Simulation summary

1. CaLaIrNi (Amm2): PBEsol heat of formation -0.37 eV per atom
2. Mg6GeO8 (Fm-3m): HSE06 heat of formation -2.66 eV per atom